Computed values

Task: estimate the DFT (r2SCAN) result for Ba8Sr7WO4(O2)14 (010) (space group #1) (remark: perhaps lowered by a distortion).
Answer: γ_surf 0.5 J/m^2

Task: estimate the r²SCAN+rVV10 result for AlHf4N3 (10-10) (space group #194).
Answer: γ_surf 2.2 J/m^2

Q: What does DFT (r2SCAN) give for Tl2MgSnS4 (110) (space group #121) (remark: may be polar)?
A: The γ_surf is 0.6 J/m^2.

Task: estimate the DFT (r2SCAN) result for rock-salt InAs (110) (space group #225).
Answer: γ_surf 0.5 J/m^2
In the lab, InAs (F-43m) shows a surface energy of 0.43 J/m² (single crystal, (110) face, indentation).

Task: estimate the DFT-PBEsol result for La3Sn4 (114) (space group #63).
Answer: γ_surf 0.8 J/m^2

Task: estimate the DFT (r2SCAN) result for Gd3BiTa12O36 (100) (space group #8).
Answer: γ_surf 1.1 J/m^2

Task: estimate the r²SCAN+rVV10 result for β-Mg3As2 (0001) (space group #164).
Answer: γ_surf 0.8 J/m^2

Task: estimate the DFT (r2SCAN) result for FeNbO4 (110) (space group #12).
Answer: γ_surf 0.8 J/m^2

Q: What does DFT (r2SCAN) give for the (10-16) surface of DyPt2In (space group P63/mmc)?
A: The γ_surf is 1.3 J/m^2.

Q: What does r²SCAN+rVV10 give for In4BiTe2 (101) (space group #141)?
A: The γ_surf is 0.3 J/m^2.

Q: What does DFT (r2SCAN) give for V9Fe3Ga4 (010) (space group #6)?
A: The γ_surf is 2.2 J/m^2.

Q: What does DFT (r2SCAN) give for Zr6ON2 (111) (space group #58)?
A: The γ_surf is 2.0 J/m^2.

Task: estimate the r²SCAN+rVV10 result for LaNbGe3 (0001) (space group #194).
Answer: γ_surf 1.5 J/m^2

Task: estimate the DFT (r2SCAN) result for the (211) surface of LuRu (space group Pm-3m).
Answer: γ_surf 2.0 J/m^2

Q: What does DFT (r2SCAN) give for Hf5MnZn4 (001) (space group #123) (ISPIN = 1)?
A: The γ_surf is 1.8 J/m^2.

Task: estimate the DFT (r2SCAN) result for Hf3O (11-26) (space group #167).
Answer: γ_surf 2.2 J/m^2

Task: estimate the r²SCAN+rVV10 result for the (0001) surface of Li2ReBr6 (space group P-31m).
Answer: γ_surf 0.1 J/m^2

Task: estimate the DFT (r2SCAN) result for the (11-20) surface of Nb2PdAl3 (space group P63/mmc).
Answer: γ_surf 2.2 J/m^2

Task: estimate the DFT (r2SCAN) result for LiBaN (102) (space group #131) (remark: perhaps lowered by a distortion).
Answer: γ_surf 0.6 J/m^2

Task: estimate the DFT (r2SCAN) result for WCr2 (100) (space group #139).
Answer: γ_surf 3.1 J/m^2

Q: What does DFT (r2SCAN) give for LaMn2Ge2 (001) (space group #139)?
A: The γ_surf is 1.2 J/m^2.

Q: What does DFT (r2SCAN) give for HoZnIn (11-24) (space group #194)?
A: The γ_surf is 1.1 J/m^2.

Q: What does r²SCAN+rVV10 give for Ti3P-type Nb3Si (130) (space group #86)?
A: The γ_surf is 2.7 J/m^2.

Task: estimate the r²SCAN+rVV10 result for GeC6P2H18Cl4 (11-1) (space group #14).
Answer: γ_surf 0.1 J/m^2